La2MnScO6 in P4/mmm, at 3 GPa
functional: PBE
net spin moment: 0.4 μ_B/atom

SnSi3 in P-3m1
functional: PET-OMat-S (machine-learned potential)
cell volume per atom: 24 A^3/atom

Sr2ZnN2 in I4/mmm
functional: LDA
remark: doubtful
harmonic mean of the directional hole effective masses: 0.744 m_0

In2SeS in P-6m2
functional: PBE+D3(BJ)
B0: 30 GPa

GeSSe in Pc
functional: PBE
calculated VBM–CBM gap: 1.8 eV

Fe2CoPd2Ni3 in Pmm2
functional: PET-OMat-S (machine-learned potential)
remark: without LO-TO splitting
ω_max(Γ): 257 cm⁻¹

PbGeSSe in Pm
functional: LDA
cell volume per atom: 24 A^3/atom

Al2PSb in P4/mmm, at 6 GPa
functional: PBEsol
electronic density of states near the Fermi level (within about 0.2 eV): 0.471 states/eV per atom